HISS gives an O₂Si≡Si• centre near the SiO₂/Si(111) interface (1.4 Å into the amorphous SiO2 from interface 1, total charge +1, reaction: Si-H + H in a bond of the channel → bare Si + H2) (remark: one path at one site in one model; the reactants have a lower arrangement; the same calculation in HSE06 missed its lab check) an initial-state energy EIS referenced to an isolated neutral DB, H₂(g) and a hole at the silicon valence band edge of -1.16 eV.